First-principles data

Formula & System & Functional & Remark & Largest Rh-C bond length inside the adsorbate [Å] \\
\hline
Rh(acac)(CO)$_{2}$ adsorbed on B-precovered Rh(211) (11.2 B/nm²) & 1.78 nm² cell, acac: acetylacetonate & rev-vdW-DF2 & the surface itself rearranges & 2.10 \\